Computed values

a-InGaO (In:Ga = 1:5), Ga atom (bonded to 4 O; 3.34 Å from the defect) at an O vacancy (charge +2; the missing O was bonded to 1 In and 2 Ga; nearest metals In at 2.3 Å, Ga at 2.5 Å, Ga at 2.9 Å, Ga at 3.1 Å and Ga at 3.3 Å); r2SCAN (remark: not checked against measurements; a learned potential made the glass; includes a lasting rearrangement of the glass; without the cell's charged background, about 0.2 eV higher per unit of positive charge; with the core hole its sign may differ); initial-state Ga 1s binding-energy shift (relative to its element's mean in the defect-free film) 0.25 eV; initial-state Ga 1s binding-energy shift (relative to the same atom without the defect) -0.10 eV
am-Ga2O3, Ga atom (with a share of the trapped electrons; neighbours O at 1.89, 1.92 and 2.08 Å; nearest metal Ga at 2.54 Å; 1.28 Å from the defect) at an O vacancy with one H 2.9 Å away (charge -1; as H on metal; the missing O was bonded to 3 Ga; the metals nearest to the vacant site are Ga at 1.3 Å, Ga at 1.6 Å, Ga at 2.6 Å, Ga at 3.5 Å and Ga at 3.5 Å); r2SCAN (remark: not checked against measurements; a learned potential made the glass; metals trap two of the electrons; without the cell's charged background, about 0.2 eV higher per unit of positive charge; with the core hole its sign may differ); initial-state Ga 1s binding-energy shift (relative to its element's mean in the defect-free film) 0.01 eV; initial-state Ga 1s binding-energy shift (relative to the same atom without the defect) -0.35 eV
non-crystalline In–Ga–Zn oxide with [In]:[Ga]:[Zn] = 3:2:1, Ga atom (bonded to 4 O; 3.06 Å from the defect) at an O vacancy with one H 2.3 Å away (charge -1; as H on metal; the missing O was bonded to 2 In and 2 Ga; the metals nearest to the vacant site are In at 1.8 Å, Ga at 2.2 Å, In at 2.4 Å, Ga at 2.4 Å and In at 2.8 Å); r2SCAN (remark: not checked against measurements; a learned potential made the glass; metals trap two of the electrons, and in HSE06 such forms are almost never as stable as charge +1; without the cell's charged background, about 0.2 eV higher per unit of positive charge; with the core hole its sign may differ); initial-state Ga 1s binding-energy shift (relative to its element's mean in the defect-free film) 0.14 eV; initial-state Ga 1s binding-energy shift (relative to the same atom without the defect) 0.08 eV
a-GaZnO (Ga:Zn = 2:1), Ga atom (bonded to 4 O; 3.36 Å from the defect) at an O vacancy holding two H (charge 0; as two H on metals; the missing O was bonded to 2 Ga and 1 Zn; nearest metals Ga at 2.0 Å, Zn at 2.0 Å, Ga at 2.3 Å, Ga at 3.2 Å and Ga at 3.2 Å); r2SCAN (remark: not checked against measurements; a learned potential made the glass; with the core hole its sign may differ); initial-state Ga 1s binding-energy shift (relative to its element's mean in the defect-free film) 0.45 eV; initial-state Ga 1s binding-energy shift (relative to the same atom without the defect) 0.26 eV